Computed values

crystal; symmetry; method; result
BaCaMg2In2; P-3m1; r²SCAN; "Ba-site Vzz -4.05 ×10²¹ V/m²; asymmetry parameter of the electric field gradient at Ba 0.00; absolute value of eQV_zz/h at the barium nucleus 23.1 MHz; maximum barium nuclear quadrupole resonance (NQR) frequency 11.6 MHz; Ca-site Vzz 0.43 ×10²¹ V/m²; asymmetry parameter of the electric field gradient at Ca 0.00"
K2NaPuF6; P21/c; r2SCAN+U; "K-site Vzz -1.34 ×10²¹ V/m²; asymmetry parameter of the electric field gradient at K 0.69; absolute value of eQV_zz/h at the potassium nucleus 1.96 MHz; maximum potassium nuclear quadrupole resonance (NQR) frequency 1.05 MHz; Na-site Vzz -0.31 ×10²¹ V/m²; asymmetry parameter of the electric field gradient at Na 0.28"
SrRh2GeAs; I4mm; r²SCAN; "Sr-site Vzz -3.19 ×10²¹ V/m²; asymmetry parameter of the electric field gradient at Sr 0.00; absolute value of eQV_zz/h at the strontium nucleus 23.5 MHz; maximum strontium nuclear quadrupole resonance (NQR) frequency 3.92 MHz; Rh-site Vzz -1.69 ×10²¹ V/m²; asymmetry parameter of the electric field gradient at Rh 0.24"
Ag2AlF5; Cmcm; r²SCAN; "Ag-site Vzz -6.83 ×10²¹ V/m²; asymmetry parameter of the electric field gradient at Ag 0.58; Al-site Vzz 1.54 ×10²¹ V/m²; asymmetry parameter of the electric field gradient at Al 0.02; absolute value of eQV_zz/h at the aluminum nucleus 5.46 MHz; maximum aluminum nuclear quadrupole resonance (NQR) frequency 1.64 MHz"